Task: estimate the r²SCAN+rVV10 result for melt-quenched amorphous (HfO₂)₀.₉₀₁(Al₂O₃)₀.₀₉₉ (remark: a learned potential made the glass).
Answer: mass density 8.68 g/cm3

Q: What does r²SCAN+rVV10 give for melt-quenched amorphous (SnO₂)₀.₅₈₂(In₂O₃)₀.₂₄₁(Ga₂O₃)₀.₁₇₇ (remark: a learned potential made the glass)?
A: The mass density is 6.355 g/cm3, the modulus of elasticity in tension is 114.401 GPa, the cation coordination number (mean) is 5.462, the average bond distance is 2.059 angstrom and the formation energy is -1.818 eV per atom.